Na7O2(PO4) [No. 198] by a learned potential -> energy of the lowest competing structure found in a search relative to this crystal (both relaxed with a machine-learning potential, not DFT) -18 meV per atom